Calculated properties

[WC] Ti3AsO2 (space group P-3m1): N(E) within ~0.2 eV of EF = 0.817 states/eV per atom